DFT results

crystal, space group, case, functional, remark, result
In3Ga3As4Sb2, No. 25, "P-on-Sb substitution (next to 4 In), 1 in every 4 substituted", r2SCAN, -, energy of substitution -0.53 eV
ordered Hg0.5Zn0.5S, -, "(110)-oriented film, thickness: approx. 8 Å, indexing: ordered cell", LDA, -, EA 4.50 eV
LaFAt2, R3m, -, r2SCAN+rVV10+SOC, doubtful: it includes the strain energy of another functional's geometry, enthalpy of formation -2.42 eV/atom
NiAu2In, P4/mmm, "neutral Ni-on-In antisite, 32-atom cell, from the pure elements", r2SCAN+rVV10, -, formation energy E_f 0.92 eV
epsilon-FeSi, -, "Zn-on-Fe substitution, 1 in every 16 substituted", PBEsol+DMFT, -, largest paramagnetic-state d-shell local moment at long times 0.447 μB; largest instantaneous d-shell magnetic moment 1.654 μB
Na2CdSiSe4(100) slab, No. 82, 10.0-Å-thick slab, HSE06, -, calculated Eg 2.94 eV
Co2AgAl4, No. 160, -, WC, -, DOS within ~0.2 eV of EF 0.657 states/eV per atom; spin polarization near the Fermi level -33.10 %; maximum atom-resolved spin moment 0.944 μB
Ti3Ir3Si2Ge, No. 174, -, MS-PBEl, doubtful: it includes the strain energy of another functional's geometry, alloy formation enthalpy from the P-62m parent compounds TiIrGe and TiIrSi -14.16 meV atom⁻¹